Calculated properties

r2SCAN+rVV10 run on OH-terminated amorphous Al2O3 (7.2 OH nm⁻²), full inhibitor layer of pyrrole (bound by pyrrole + OH* → C4H4N* + H2O), in-plane cell area 1.11 nm², areal density of 2.7 molecules/nm² (remark: this method missed its lab check on layers' densities and losses; one patch of a glass that a learned potential made; sensitive to the site; the slab has a lower form; this layer may not form) finished: mean ΔE_r per molecule = 0.18 eV, re-adsorption reaction energy of the least strongly bound molecule = 0.21 eV
CCSD(T)//ωB97X-D3(BJ) run on gas-phase dissociation AlH2(vinyl) → AlH(vinyl) + H (remark: not checked against measurements) finished: bond dissociation energy (BDE) at 0 K = 3.63 eV